Task: estimate the HSE06 result for a (11-20) slab of rhombohedral GaLa2Te (R-3m, #166) (10.8 Å film).
Answer: density of states within about 0.2 eV of the Fermi level 0.436 states/eV per atom